BaZnGe3 in I4mm, No. 107 by linear response in r2SCAN -> electron-phonon coupling constant λ 0.59
AgAlGeSe4 in I-4, No. 82 by r2SCAN+rVV10 -> density 5.00 g/cc, energy relative to competing phases -8 meV/atom, cohesion energy 3.66 eV per atom
TaBO4 (tantalum orthoborate) in I4_1/amd, No. 141, temperature: 300 by Boltzmann equation in the hybrid HSE06 -> orientationally averaged κph at T = 300 K from the BTE with HSE06 force constants 48.42 W/m-K, HSE06 lattice thermal conductivity along the least conductive direction at 300 K 44.8 W/m-K, κL anisotropy (max/min) at 300 K from the HSE06 phonon BTE 1.24, mean relative phonon linewidth at 300 K (BTE, HSE06) 0.62 %, fractional contribution of the wave-like channel to κph at T = 300 K (BTE, HSE06 force constants) 0.94 %
Ba2CuO3 in Immm by Boltzmann equation in the hybrid HSE06 (remark: without scattering by spins) -> κL anisotropy (max/min) at 300 K from the HSE06 phonon BTE 1.26, LTC in the most thermally resistive direction at 300 K from the phonon Boltzmann equation at the HSE06 level 4.76 W/m-K, orientationally averaged κph at T = 300 K from the BTE with HSE06 force constants 5.24 W/m-K, κl,avg (HSE06, T = 300 K, grain size 50 nm) 3.2 W/m-K